Simulation summary

| Compound | Space group | Case | Theory | Remark | Result |
|---|---|---|---|---|---|
| NiSi2 | - | A step (close-packed, with a square microfacet) on the (111) surface, fluorite structure, unreconstructed, terrace ending in a whole Si-Ni-Si layer, one layer high, from the vicinal (112) surface with terraces 8.8 Å wide, lowest-energy edge termination in PBEsol at midway chemical potentials, whose least coordinated atom is Si with 5 neighbours, stoichiometric | DFT (PBEsol) | the same calculation in r2SCAN+rVV10 missed its lab check | step formation energy per period 805 meV; step formation energy per length 211.2 meV/Å |
| Cu2O(100) with 5.6 bridging OH per nm² (a model of copper's native oxide) | - | tetrakis(dimethylamido)hafnium adsorbed on a full inhibitor layer of bis(dimethylamino)dimethylsilane (bound by SiMe2(NMe2)2 + H* → SiC4H12N* + C2H7N; 1.4 per nm²), 1.43 nm² cell, gas at 10 Pa | transition-state theory on r2SCAN+rVV10 | not checked against measurements; with estimated vibrations | log10 of the equilibrium fractional coverage by the intact molecule, ignoring reactions (250 °C) -6.2 |
| Sc/F co-substituted rutile TiO2 (2 Ti-site Sc and 2 O-site F per 8 f.u.) | - | lowest arrangement found, stress-free, space group P1 | r2SCAN+rVV10 | not checked against measurements | effective coordination number of Ti 5.5; largest displacement of Ti from its ideal site 0.25 Å; largest displacement of O from its ideal site 0.15 Å; largest displacement of F from its ideal site 0.10 Å |
| diamond cubic Si | Fd-3m | interstitial C next to interstitial O, net spin 1 μB at charge +1 and 0 μB at charge 0 | r2SCAN meta-GGA | this method missed its lab check | transition level above valence band (+1/0) 0.18 eV; transition level below conduction band (+1/0) 0.60 eV |
| W(110) (clean surface) | - | C atom (in C8H10O2Ru; bonded to 2 H, C and Ru; one of 2 alike) of reacted tricarbonyl(2,3-dimethylbutadiene)ruthenium (split into C8H10O2Ru (on W) and CO (on W)), coverage 0.88 per nm² | r2SCAN+rVV10 | other products may be lower | bond length C-H 1.08 Å; bond length C-C 1.41 Å; bond length C-Ru 2.21 Å; height above the adsorbate-free surface's top heavy atom 4.1 Å |
| gas-phase reaction HfCl4 + B(OH)(OSiH3)2 → Hf(OB(OSiH3)2)Cl3 + HCl | - | second reactant: a molecular model of boron's hydroxyl; surface modeled: silica | ωB97X-D3(BJ) | - | reaction entropy at 298 K and 1 bar -14.6 J/(mol K); zero-point contribution to the reaction enthalpy -12.0 kJ/mol |
| OH-terminated amorphous InGaZnO4 (6.9 OH nm⁻²) | - | C atom (bonded to H, 2 C and Zr; one of 5 alike) of intact adsorbed ZrCp(NMe2)3, coverage 0.86 per nm² | PBEsol ΔSCF on r2SCAN+rVV10 geometries | its lab check passed, but had no case like this; one small patch, and a learned potential made the glass; the surface is metastable, as it has a lower form; at best metastable, as a reacted form is lower | core-level C 1s binding energy (from the vacuum level of the adsorbate-free surface, calibrated to one measured line) 290.02 eV |
| C | Fd-3m | Al on C's site, charge +1, 2 unpaired electrons | r2SCAN meta-GGA | rough, as its spin state depends on the k-points; sensitive to a small gap between the defect's levels | stretching force constant between Al and C (the nearest C) 29.4 eV/Å²; stretching force constant between Al and C (the 2nd to 4th nearest C) 18.1 eV/Å² |
| gas-phase dissociative ionization e⁻ + CrO2Me2 → CrO2Me + CH3⁺ + 2 e⁻ | - | - | r2SCAN-D4//ωB97X-D3(BJ) | not checked against measurements; the double hybrid and the other functionals disagree | thermochemical threshold energy at 0 K 12.58 eV |
| reaction Ru(acac)* → Ru* + acac* on Ru(10-15) | - | acac: acetylacetonate | RPBE//rev-vdW-DF2 | this method puts whole depositions too far uphill | reaction energy (each species adsorbed separately) -0.24 eV |
| H-covered Ge(110) | - | reaction SiH2Cl2(g) + H* → SiHCl2* + H2(g) (exchange with a surface group; the two bonds swap partners) at a surface Ge atom, 1.36 nm² cell | transition-state theory on ωB97M-V//r2SCAN+rVV10 | not checked against measurements | log10 of the rate of crossing the barrier in s⁻¹ (from the gas at 1 Torr, per free site, 300 °C) -18.2; log10 of the rate of crossing the barrier in s⁻¹ (from the gas at 1 Torr, per free site, 400 °C) -15.2; log10 of the rate of crossing the barrier in s⁻¹ (from the gas at 1 Torr, per free site, 500 °C) -13.0; log10 of the rate constant of crossing the barrier in s⁻¹ (from the adsorbed state, 300 °C) -9.5; log10 of the rate constant of crossing the barrier in s⁻¹ (from the adsorbed state, 400 °C) -6.3; log10 of the rate constant of crossing the barrier in s⁻¹ (from the adsorbed state, 500 °C) -3.9 |
| RuSi (ruthenium monosilicide) | Pm-3m, #221 | off-center H on the Si site | RPBE + defect scattering theory | not checked against measurements; may not be converged with the cell's size | residual resistivity in the dilute limit 6.08 μΩ cm per at.% |